Calculated properties

## InGaZnO4 (amorphous, low density, 5.53 g/cm³), Ga atom (bonded to 4 O at 1.82 to 1.94 Å), melt-quench model no. 2, without defects
LAK on r2SCAN geometries results
remark: such values missed their lab check; a learned potential made the glass
nuclear quadrupole coupling constant C_Q of ⁷¹Ga: 17.7 MHz

## the reaction CH3CH2OH* → CH3CH2O* + H* on Ru(0001)
RPBE//rev-vdW-DF2 results
remark: not checked against measurements
surface reaction energy ΔE, each adsorbate in its own cell: -0.54 eV

## interstitial O near the interface of amorphous Al2O3 on amorphous InGaZn4O7, 0.3 Å into the amorphous Al2O3 from interface 2, bonded to 1 Al + 1 O at charge 0, bonded to 2 Al + 1 Ga at charge -2
HISS results
remark: one site in one model; not converged with the cell's size; the same calculation in HSE06 missed its lab check
0/-2 CTL referenced to the VBM of amorphous InGaZn4O7: 2.23 eV

## dissociation of adsorbed Al(CH3)3Cl into adsorbed Al(CH3)3 and Cl on Mo(111)
harmonic transition-state theory on r2SCAN+rVV10//rev-vdW-DF2 results
remark: the same calculation in rev-vdW-DF2 missed its lab check on barriers; no saddle, as the path falls straight to the products
log10 of the forward rate coefficient in s⁻¹ at 200 °C: 11.5
log10 of the forward rate coefficient in s⁻¹ at 300 °C: 11.6
log10 of the forward rate coefficient in s⁻¹ at 400 °C: 11.6
lg(k_rev/s⁻¹) at 300 °C, site-normalised, unit coverages: -4.2

## thermal ALD of Ni2Si on Ni-terminated δ-Ni2Si(100) (axes b < a < c) from Ni(iPr-dad)2, then SiH2Cl2, doses: 10 Pa for 2 s then 100 Pa for 10 s, with 5 s purges, iPr-dad: 1,4-diisopropyl-1,4-diazabutadiene
a mean-field microkinetic model on r2SCAN+rVV10//rev-vdW-DF2 (worse than guessing on published processes) results
remark: this model missed its lab check; growth from the precursor alone may be false; the model has no sink for the precursor's carbon, so any that stays limits growth; some by-products' volatility is assumed; unlimited, CVD-like growth from an endless supply of gas, off the film's composition, with solid C favoured; the precursor alone deposits more if its residues can form a compound; may be a numerical spike
net Ni atom uptake per ALD cycle at 300 °C: 3.1 atoms/nm²
net Si atom uptake per ALD cycle at 300 °C: 6.1 atoms/nm²

## OH-terminated α-cristobalite SiO2(101), 4.9 single SiOH/nm², reaction O-H* + W(NtBu)2(NMe2)2 → O-W(NtBu)2(NMe2)* + HNMe2 (first ligand exchange), 1.63 nm² supercell
HSE06-D3(BJ)//r2SCAN+rVV10 results
remark: r2SCAN+rVV10 missed its lab check on barriers
transition-state energy relative to the adsorbed state: 0.17 eV
relative energy of the transition state (zero = separated reactants): -1.07 eV
backward barrier from the adsorbed products: 0.65 eV
Ea,overall incl. desorption (largest energy increase from any state to a later one): 0.45 eV

## gaseous Rh(chd)⁻, triplet, anion of: (1,3-cyclohexadiene)rhodium
ωB97X-D3(BJ) results
length of the shortest bond between central Rh and ligand C: 2.130 angstrom
longest center-to-ligand Rh–C distance: 2.175 angstrom

## Si(100)-(2×1), with one OH and one H on each dimer, and every OH on the same side of the row, reaction O-H* + GaMe3 → O-GaMe2* + CH4 (first ligand exchange), 1.18 nm² cell
HSE06-D3(BJ)//r2SCAN+rVV10 results
remark: not checked against measurements
adsorption energy of the reactant before it reacts (negative values mean binding): -0.89 eV
E(separated products) − E(separated reactants): -1.64 eV
energy of reaction from isolated reactants to adsorbed products, before any product desorbs: -1.53 eV

## gaseous CrCp2⁺, cation of: bis(cyclopentadienyl)chromium
ωB97M-V//ωB97X-D3(BJ) results
ground-state multiplicity: 4

## Pca2_1 HfO2 (100) slab in vacuum (6 cation layers), polar axis along c, 1 O per surface replaced by 2 Cl each, per 25 Å² cell
r2SCAN+rVV10 results
remark: not checked against measurements
cation layer 1–2 spacing change vs. bulk (layer 1 at surface, avg. of both sides): -5.0 %
cation layer 2–3 spacing change vs. bulk (layer 1 at surface, avg. of both sides): -0.7 %
cation layer 3–4 spacing change vs. bulk (layer 1 at surface, avg. of both sides): -0.2 %

## gaseous C2F, name: fluoroethynyl radical
binary-encounter-Bethe (BEB) theory on Hartree-Fock orbitals with an ωB97M-V threshold results
remark: not checked against measurements
electron-impact ionization rate constant (Maxwellian EEDF, Te = 2 eV): 5.6e-17 m³/s
electron-impact ionization rate constant (Maxwellian EEDF, Te = 3 eV): 5.7e-16 m³/s
electron-impact ionization rate constant (Maxwellian EEDF, Te = 5 eV): 4.3e-15 m³/s
electron-impact ionization rate constant (Maxwellian EEDF, Te = 10 eV): 2.5e-14 m³/s

## amorphous Ta2O5 with 4.7 OH per nm², reaction O-H* + MoF6 → O-MoF5* + HF, 1.27 nm² cell
rev-vdW-DF2//r2SCAN+rVV10 results
remark: not checked against measurements; one patch of a glass that a learned potential made; other bonds change too; the slab has a lower form
adsorbed-product state energy with respect to the isolated reactants: -1.75 eV
E(separated products) − E(separated reactants): -1.30 eV
desorption energy of the gaseous by-product: 0.45 eV